Experiment gives unstrained TiRh3 (Pm-3m) a band gap of 0 eV (a metal, no gap). With HSE, we obtain for L12 TiRh$_{3}$ (+3% uniaxial strain along [001]) a calculated electronic band gap of 0.00 eV.

With HSE, we obtain for tetragonal LaPdSi [#109] (+2.25% uniaxial strain along [110]) a calculated electronic band gap of 0.00 eV.

With HSEsol, we obtain for orthorhombic GdPdZn$_{2}$Al [#44] a calculated electronic band gap of 0.00 eV.

With SCAN, we obtain for tetragonal InAlAsSb [#115] a calculated electronic band gap of 0.41 eV.